First-principles data

Task: estimate the PBE0-D3(BJ)//ωB97X-D3(BJ) result for the gas-phase dissociative ionization e⁻ + MoCl3(OiPr) → MoCl3 + OiPr⁺ (rearranged) + 2 e⁻ (remark: not checked against measurements).
Answer: thermochemical threshold at 0 K 8.99 eV

Task: estimate the CCSD(T)//ωB97X-D3(BJ) result for the gas-phase DEA reaction ReO₂Cl + e⁻ → ReOCl + O⁻ (remark: not checked against measurements; some of this molecule's thresholds have a large triples correction).
Answer: thermochemical threshold at 0 K 5.45 eV